| crystal | symmetry | method | enthalpy of formation [eV atom⁻¹] |
|---|---|---|---|
| K<sub>6</sub>MnGa<sub>3</sub>O<sub>8</sub>(OH)<sub>4</sub>F<sub>2</sub> | P1 | r2SCAN | -1.83 |